Simulation summary

Calculations on a neutral N self-interstitial in Zr$_6$CN (P$\bar{3}$1c) (32-atom supercell) with DFT-r2SCAN yield a density of electronic states g(E) within roughly 0.4 eV on either side of the Fermi level of 0.800 states/eV per atom.

Calculations on neutral Fe on the Ni site (site 4 of 4) in MnFePd$_2$Ni$_4$ (Pmm2) (32-atom supercell) with DFT-PBEsol yield a density of electronic states g(E) within roughly 0.4 eV on either side of the Fermi level of 0.899 states/eV per atom, a spin polarization ratio near the Fermi energy of -23.15 %, a net magnetic moment of the simulation cell (spin only) of 40.39 μ_B and a largest atomic spin magnetic moment of 3.364 μ_B.

Calculations on the neutral Ge vacancy (next to 4 Ge) in Ge$_7$C (P$\bar{4}$3m) (32-atom supercell) with DFT-r2SCAN yield a density of electronic states g(E) within roughly 0.4 eV on either side of the Fermi level of 0.233 states/eV per atom.

Calculations on Y2Ni2Cu3 (C2/m) with DFT-HSE06 yield a density of electronic states g(E) within roughly 0.4 eV on either side of the Fermi level of 0.415 states/eV per atom.

With MS0, we obtain for substitutional Mo on the Pd site in PdIn (Pm$\bar{3}$m) (1/16 substitution) a density of electronic states g(E) within roughly 0.4 eV on either side of the Fermi level of 0.340 states/eV per atom.

With vdW-DF3-opt1, we obtain for the neutral Al vacancy (11-fold site) in gamma1-Cu$_9$Al$_4$ (52-atom supercell) a density of electronic states g(E) within roughly 0.4 eV on either side of the Fermi level of 0.239 states/eV per atom.

With DFT-r2SCAN, we obtain for substitutional Sb on the Sn site (8-fold site) in La$_2$Rh$_4$AgSn$_3$ (C222) (1/9 substitution) a density of electronic states g(E) within roughly 0.4 eV on either side of the Fermi level of 0.567 states/eV per atom.

With r2SCAN+rVV10, we obtain for substitutional Ge on the Al site in LaCo$_4$Al (P$\bar{6}$m2) (1/6 substitution) a density of electronic states g(E) within roughly 0.4 eV on either side of the Fermi level of 0.906 states/eV per atom, a spin polarization ratio near the Fermi energy of -52.78 %, a net magnetic moment of the simulation cell (spin only) of 31.34 μ_B and a largest atomic spin magnetic moment of 1.832 μ_B.

Calculations on Sc$_6$Se$_2$S$_3$ (C2/m) with MVS yield a density of electronic states g(E) within roughly 0.4 eV on either side of the Fermi level of 0.498 states/eV per atom.

Calculations on Y$_8$Te (P$\bar{6}$2m) with DFT-HSE06 yield a density of electronic states g(E) within roughly 0.4 eV on either side of the Fermi level of 0.849 states/eV per atom.

Calculations on the neutral Sc vacancy (4-fold site) in Sc$_3$Si$_2$ (P4/mbm) (30-atom supercell) with DFT-HSE06 yield a density of electronic states g(E) within roughly 0.4 eV on either side of the Fermi level of 0.598 states/eV per atom.

Calculations on the neutral Te vacancy (site 1 of 2) in Y$_8$SiBi$_3$Te$_4$ (R$\bar{3}$m) (32-atom supercell) with HISS yield a density of electronic states g(E) within roughly 0.4 eV on either side of the Fermi level of 0.363 states/eV per atom.

Calculations on the neutral Sc vacancy (site 3 of 3) in Sc$_5$BiTe$_4$ (Immm) (30-atom supercell) with optB86b-vdW yield a density of electronic states g(E) within roughly 0.4 eV on either side of the Fermi level of 0.681 states/eV per atom.

With DFT-r2SCAN, we obtain for substitutional Zn on the Sn site (site 1 of 2) in Mn$_2$FeSn$_3$ (Cmmm) (1/18 substitution) a density of electronic states g(E) within roughly 0.4 eV on either side of the Fermi level of 0.529 states/eV per atom, a spin polarization ratio near the Fermi energy of -14.61 %, a net magnetic moment of the simulation cell (spin only) of 51.6 μ_B and a largest atomic spin magnetic moment of 3.513 μ_B.

Calculations on Ta$_3$As (P1) with r2SCAN+rVV10 yield a density of electronic states g(E) within roughly 0.4 eV on either side of the Fermi level of 0.541 states/eV per atom.

With DFT-HSE06, we obtain for a neutral C interstitial in Ti6Ga2C (P4/mmm) (36-atom cell) a density of electronic states g(E) within roughly 0.4 eV on either side of the Fermi level of 0.578 states/eV per atom.

Calculations on AgIn$_3$Sn$_2$S$_8$ (R3m) with r2SCAN+rVV10 (remark: doubtful: the average over energy may be far from the value at the Fermi level itself, and can even change the other way) yield a density of electronic states g(E) within roughly 0.4 eV on either side of the Fermi level of 0.077 states/eV per atom.

With OFR2, we obtain for Y$_8$AuGe$_5$ (I$\bar{4}$) a density of electronic states g(E) within roughly 0.4 eV on either side of the Fermi level of 0.526 states/eV per atom.

Calculations on GaInAsSb (P2/m) with vdW-DF-C09 yield a density of electronic states g(E) within roughly 0.4 eV on either side of the Fermi level of 0.197 states/eV per atom.

Calculations on substitutional N on the C site (site 6 of 6) in Ta$_2$NbSi$_3$C$_6$ (P3m1) (1/24 substitution) with DFT-PBEsol yield a density of electronic states g(E) within roughly 0.4 eV on either side of the Fermi level of 0.177 states/eV per atom.

Calculations on Mg$_2$Pt$_3$Pd$_8$ (P$\bar{1}$) with rev-vdW-DF2 yield a density of electronic states g(E) within roughly 0.4 eV on either side of the Fermi level of 1.083 states/eV per atom.

Calculations on substitutional Ga on the Si site in Sc$_5$SiS$_4$ (I4/m) (1/4 substitution) with MS-B86bl yield a density of electronic states g(E) within roughly 0.4 eV on either side of the Fermi level of 0.392 states/eV per atom.

Calculations on substitutional Ni on the Al site (3-fold site) in RhAl$_3$ (P6$_3$/mmc) (1/24 substitution) with AM05 yield a density of electronic states g(E) within roughly 0.4 eV on either side of the Fermi level of 0.226 states/eV per atom.

Calculations on substitutional Sb on the Bi site in Ga$_3$Bi (P6$_3$/mmc) (1/6 substitution) with DFT-PBEsol (remark: doubtful) yield a density of electronic states g(E) within roughly 0.4 eV on either side of the Fermi level of 0.423 states/eV per atom.